Formula	System	Functional	Remark	Result
HCOOH(ads) → CHOH(ads) + O(ads) on chd-precovered (1.3 nm⁻²) Ru(0001)	1.59 nm² cell, chd: 1,3-cyclohexadiene	optB88-vdW//rev-vdW-DF2	the same calculation in rev-vdW-DF2 missed its lab check on clean surfaces' barriers; the search may have missed a lower arrangement of the layer; any barrier to entering the layer is left out	transition-state energy referenced to the vapor-phase reactant -0.17 eV
reaction Rh(EtCp)(cod)* → Rh(cyclo[C(CHCH3)CHCHCHCH])(cod)* + H* on Rh(211)	cod: 1,5-cyclooctadiene	RPBE//rev-vdW-DF2	-	transition-state energy referenced to the vapor-phase reactant 1.03 eV
the reaction MoO2F2* → MoO2F* + F* on Mo(110) precovered with 14.3 Al per nm²	1.12 nm² cell	RPBE//rev-vdW-DF2	-	transition-state energy referenced to the vapor-phase reactant -1.81 eV; change in apparent activation energy relative to the clean surface, both measured from the gas phase 0.22 eV